Computed values

SmMgCuAs₂ [P3m1], temperature: 300 by Boltzmann equation in PET-OMat, on a structure that the potential relaxed and DFT didn't → share of the lattice thermal conductivity that is tunnelling between modes at 300 K by the Boltzmann equation in a learned potential 4 %, share of the heat-carrying phonons' scattering that is by four-phonon collisions at 300 K by the Boltzmann equation in a learned potential 7 %, free path beyond which half of the heat is carried at 300 K by the Boltzmann equation in a learned potential 30.1 nm
LaHo₂SbO₃ [C2/m], temperature: 300 by Boltzmann equation in PET-OMat, on a structure that the potential relaxed and DFT didn't → share of the lattice thermal conductivity that is tunnelling between modes at 300 K by the Boltzmann equation in a learned potential 7 %, share of the heat-carrying phonons' scattering that is by four-phonon collisions at 300 K by the Boltzmann equation in a learned potential 12 %, free path beyond which half of the heat is carried at 300 K by the Boltzmann equation in a learned potential 24.9 nm, lattice thermal conductivity along a at 300 K by the Boltzmann equation in a learned potential 2.66 W/(m K), lattice thermal conductivity along b at 300 K by the Boltzmann equation in a learned potential 4.11 W/(m K), lattice thermal conductivity along c at 300 K by the Boltzmann equation in a learned potential 1.84 W/(m K)
K₄PtS₂ [R3̄m], temperature: 300 by Boltzmann equation in PET-MAD, on a structure that the potential relaxed and DFT didn't → share of the lattice thermal conductivity that is tunnelling between modes at 300 K by the Boltzmann equation in a learned potential 8 %, share of the heat-carrying phonons' scattering that is by four-phonon collisions at 300 K by the Boltzmann equation in a learned potential 8 %, free path beyond which half of the heat is carried at 300 K by the Boltzmann equation in a learned potential 22.4 nm
TlCuSe [Pnma], temperature: 300 by Boltzmann equation in PET-MAD, on a structure that the potential relaxed and DFT didn't → share of the lattice thermal conductivity that is tunnelling between modes at 300 K by the Boltzmann equation in a learned potential 15 %, share of the heat-carrying phonons' scattering that is by four-phonon collisions at 300 K by the Boltzmann equation in a learned potential 16 %, free path beyond which half of the heat is carried at 300 K by the Boltzmann equation in a learned potential 3.0 nm
Cs₂SnO₂Te [Cmc2₁], temperature: 300 by Boltzmann equation in PET-MAD, on a structure that the potential relaxed and DFT didn't → share of the lattice thermal conductivity that is tunnelling between modes at 300 K by the Boltzmann equation in a learned potential 20 %, share of the heat-carrying phonons' scattering that is by four-phonon collisions at 300 K by the Boltzmann equation in a learned potential 16 %, free path beyond which half of the heat is carried at 300 K by the Boltzmann equation in a learned potential 7.7 nm
ZnScBO₄ [P2₁/m], temperature: 300 by Boltzmann equation in PET-MAD, on a structure that the potential relaxed and DFT didn't → share of the lattice thermal conductivity that is tunnelling between modes at 300 K by the Boltzmann equation in a learned potential 11 %, share of the heat-carrying phonons' scattering that is by four-phonon collisions at 300 K by the Boltzmann equation in a learned potential 10 %, free path beyond which half of the heat is carried at 300 K by the Boltzmann equation in a learned potential 8.8 nm
CuSi2BP4 [I-4], temperature: 300 by Boltzmann equation in PET-MAD, on a structure that the potential relaxed and DFT didn't → share of the lattice thermal conductivity that is tunnelling between modes at 300 K by the Boltzmann equation in a learned potential 0.0 %, share of the heat-carrying phonons' scattering that is by four-phonon collisions at 300 K by the Boltzmann equation in a learned potential 5 %, free path beyond which half of the heat is carried at 300 K by the Boltzmann equation in a learned potential 219.3 nm
La2NBrCl2 [C2/m], temperature: 300 by Boltzmann equation in PET-MAD, on a structure that the potential relaxed and DFT didn't → share of the lattice thermal conductivity that is tunnelling between modes at 300 K by the Boltzmann equation in a learned potential 22 %, share of the heat-carrying phonons' scattering that is by four-phonon collisions at 300 K by the Boltzmann equation in a learned potential 12 %, free path beyond which half of the heat is carried at 300 K by the Boltzmann equation in a learned potential 2.5 nm
CaZr₂I₄Br₂ [P3̄m1], temperature: 300 by Boltzmann equation in PET-MAD, on a structure that the potential relaxed and DFT didn't → share of the lattice thermal conductivity that is tunnelling between modes at 300 K by the Boltzmann equation in a learned potential 1 %, share of the heat-carrying phonons' scattering that is by four-phonon collisions at 300 K by the Boltzmann equation in a learned potential 7 %, free path beyond which half of the heat is carried at 300 K by the Boltzmann equation in a learned potential 57.2 nm
Sc₂Be₃P₄ [P6₃mc], temperature: 300 by Boltzmann equation in PET-MAD, on a structure that the potential relaxed and DFT didn't → share of the lattice thermal conductivity that is tunnelling between modes at 300 K by the Boltzmann equation in a learned potential 2 %, share of the heat-carrying phonons' scattering that is by four-phonon collisions at 300 K by the Boltzmann equation in a learned potential 8 %, free path beyond which half of the heat is carried at 300 K by the Boltzmann equation in a learned potential 25.6 nm
MgZnPtO₄ [Imma], temperature: 300, grain: 20 by Boltzmann equation in PET-MAD, on a structure that the potential relaxed and DFT didn't → share of the lattice thermal conductivity that is tunnelling between modes at 300 K by the Boltzmann equation in a learned potential 1 %, share of the heat-carrying phonons' scattering that is by four-phonon collisions at 300 K by the Boltzmann equation in a learned potential 8 %, free path beyond which half of the heat is carried at 300 K by the Boltzmann equation in a learned potential 139.2 nm, mean lattice thermal conductivity in grains of 20 nm at 300 K by the Boltzmann equation in a learned potential 5.59 W/(m K)
delafossite CuRhO₂ [R3̄m], temperature: 300, grain: 20 by Boltzmann equation in PET-MAD, on a structure that the potential relaxed and DFT didn't → share of the lattice thermal conductivity that is tunnelling between modes at 300 K by the Boltzmann equation in a learned potential 0.0 %, share of the heat-carrying phonons' scattering that is by four-phonon collisions at 300 K by the Boltzmann equation in a learned potential 23 %, free path beyond which half of the heat is carried at 300 K by the Boltzmann equation in a learned potential 56.2 nm, mean lattice thermal conductivity in grains of 20 nm at 300 K by the Boltzmann equation in a learned potential 13.1 W/(m K)